First-principles data

W2Re4C3 (Pbcn) was studied in r²SCAN, where its magnetic moment per atom equals 0.00 μB/atom.
Ba2VO4 (I4/mmm) was studied in r²SCAN, where its enthalpy of formation equals -2.96 eV per atom.
Nd2IrP2 (P63/mmc) was studied in r²SCAN, where its cell volume per atom equals 22.3 Å^3/atom.
Ca6Pd2Zn (P-62m) was studied in GGA-PBEsol, where its mass per unit volume equals 3.53 g cm⁻³ and its electronic DOS g(EF) equals 0.71 per eV per atom.